Computed values

[PBEsol] Sr2HfSe4 (space group Pbam, no. 55): volume = 27 Å³ per atom